Simulation summary

rev-vdW-DF2 gives Ni(CO)₄ on Al-terminated Ni₂Al₃(10-11) a shortest bond from adsorbate Ni to surface Al of 2.42 Å, a shortest bond from adsorbate C to surface Al of 1.96 Å, a shortest bond from adsorbate O to surface Al of 1.88 Å, a longest Ni-C bond length within the adsorbate of 1.96 Å and a longest C-O bond length within the adsorbate of 1.47 Å.